First-principles data

Si self-diffusion along the Σ9 (221)[1-10] symmetric tilt grain boundary in diamond-cubic Si, charge 0 by PBEsol (remark: not checked against measurements) => total activation energy for diffusion along [11̄0] 2.62 eV, total activation energy for diffusion along [114̄] 3.49 eV
Ta self-diffusion along the Σ5 (210)[001] symmetric tilt grain boundary in bcc Ta by RPBE (remark: the same calculation in r2SCAN missed its lab check) => total activation energy for diffusion along [001] 2.25 eV, total activation energy for diffusion along [12̄0] 1.82 eV, minimum activation energy over directions, referenced to bulk diffusion -1.76 eV
In GB diffusion in bcc Mo (along the Σ3(112)[11̄0] STGB) by r2SCAN (remark: this method missed its lab check) => total activation energy for diffusion along [11̄0] 3.89 eV, total activation energy for diffusion along [111̄] 3.66 eV, minimum activation energy over directions, referenced to bulk diffusion -0.45 eV, minimum Qgb plus segregation energy, relative to lattice diffusion -0.67 eV
N migration in bulk Ir by RPBE+D4 (remark: the same calculation in r2SCAN missed its lab check) => activation enthalpy of diffusion, including any defect formation enthalpy 2.11 eV
F diffusion along the Σ19 (116)[1-10] symmetric tilt grain boundary in bcc W by r2SCAN (remark: this method missed its lab check) => total activation energy for diffusion along [11̄0] 0.80 eV, total activation energy for diffusion along [331̄] 3.26 eV, minimum activation energy over directions, referenced to bulk diffusion -0.16 eV, minimum Qgb plus segregation energy, relative to lattice diffusion -4.08 eV
diffusion of Ag along the coincidence interface between Rh(111) and Ti-terminated TiN(111), 16:13 coincidence cell, rotation angle 13.9°, TiN strained by -0.4% and -0.4% by PBEsol (remark: the same calculation in r2SCAN missed its lab check; an idealized interface; metastable, as the host can rebuild around the defect) => total activation energy for diffusion along [1̄01] 3.39 eV, total activation energy for diffusion along [12̄1] 3.39 eV, minimum activation energy over directions, referenced to bulk diffusion -0.43 eV, minimum Qgb plus segregation energy, relative to lattice diffusion -0.74 eV
Zn grain-boundary diffusion in the (101̄2)[12̄10] symmetric tilt GB of HCP Ru by RPBE (remark: the same calculation in r2SCAN missed its lab check) => total activation energy for diffusion along [12̄10] 3.26 eV, total activation energy for diffusion along [101̄1̄] 3.61 eV
C diffusion along the coherent interface of Ir(111) with Ru(0001), 1:1 interface supercell, azimuthal rotation 0°, misfit strain of 0.5% and 0.5% taken up by Ru by PBEsol (remark: the same calculation in r2SCAN missed its lab check; an idealized interface) => total activation energy for diffusion along [1̄01] 1.44 eV, total activation energy for diffusion along [12̄1] 1.44 eV, minimum activation energy over directions, referenced to bulk diffusion -0.30 eV, minimum Qgb plus segregation energy, relative to lattice diffusion -0.77 eV
N diffusion along the coincidence interface of Cu(111) with N-terminated TiN(111), matched at 4:3 surface cells, rotated by 30°, TiN strained by -2.4% and -2.4% by RPBE (remark: the same calculation in r2SCAN missed its lab check; an idealized interface) => total activation energy for diffusion along [1̄01] 0.82 eV, total activation energy for diffusion along [12̄1] 0.82 eV, minimum activation energy over directions, referenced to bulk diffusion -0.04 eV, minimum Qgb plus segregation energy, relative to lattice diffusion -0.15 eV
Mg diffusion along the coincidence interface of Ir(111) with Ti-terminated TiN(111), matched at 16:13 surface cells, rotated by 13.9°, TiN strained by 0.8% and 0.8% by r2SCAN (remark: this method missed its lab check; an idealized interface; metastable, as the host can rebuild around the defect) => total activation energy for diffusion along [1̄01] 3.81 eV, total activation energy for diffusion along [12̄1] 3.81 eV, minimum activation energy over directions, referenced to bulk diffusion -0.45 eV, minimum Qgb plus segregation energy, relative to lattice diffusion -0.59 eV
carbon interfacial diffusion at the coincidence-lattice interface of Mo(110) against Ti-terminated TiN(111), 14:13 coincidence cell, rotation angle 0.8°, TiN strained by 0.2% and -2.7% by r2SCAN (remark: this method missed its lab check; an idealized interface) => total activation energy for diffusion along [1̄11] 2.40 eV, total activation energy for diffusion along [11̄2] 2.40 eV, minimum activation energy over directions, referenced to bulk diffusion 1.08 eV, minimum Qgb plus segregation energy, relative to lattice diffusion -1.24 eV
Ti GB diffusion in fcc Rh (along the Σ3(112)[11̄0] STGB) by r2SCAN (remark: this method missed its lab check) => total activation energy for diffusion along [11̄0] 2.64 eV, total activation energy for diffusion along [111̄] 2.66 eV, minimum activation energy over directions, referenced to bulk diffusion -1.09 eV, minimum Qgb plus segregation energy, relative to lattice diffusion -1.18 eV
Ca diffusion along the coincident-site Rh(111)/Al₂O₃(0001) heterointerface (Al-terminated α-Al₂O₃), 3:1 coincidence cell, rotation angle 30°, Al₂O₃ strained by -2.2% and -2.2% by r2SCAN (remark: this method missed its lab check; an idealized interface; the cell's two interfaces act on each other across the thin layer) => total activation energy for diffusion along [1̄01] 2.32 eV, total activation energy for diffusion along [12̄1] 2.32 eV, minimum activation energy over directions, referenced to bulk diffusion -0.84 eV, minimum Qgb plus segregation energy, relative to lattice diffusion -3.01 eV
Si diffusion along the coincident-site Mo(110)/Si₃N₄(0001) heterointerface (β-Si₃N₄), 15:2 coincidence cell, rotation angle 19.5°, Si₃N₄ strained by 3.6% and 1.5% by RPBE (remark: the same calculation in r2SCAN missed its lab check; an idealized interface) => total activation energy for diffusion along [1̄11] 3.44 eV, total activation energy for diffusion along [11̄2] 3.44 eV, minimum activation energy over directions, referenced to bulk diffusion -0.36 eV, minimum Qgb plus segregation energy, relative to lattice diffusion -1.06 eV
transgranular (lattice) diffusion of N in fcc Au by PBEsol (remark: the same calculation in r2SCAN missed its lab check) => activation enthalpy of diffusion, including any defect formation enthalpy 0.73 eV
diffusion of O along the fcc Cu Σ5 (210)[001] symmetric tilt GB by RPBE (remark: the same calculation in r2SCAN missed its lab check) => total activation energy for diffusion along [001] 0.29 eV, total activation energy for diffusion along [12̄0] 0.61 eV, minimum activation energy over directions, referenced to bulk diffusion -0.17 eV, minimum Qgb plus segregation energy, relative to lattice diffusion -1.16 eV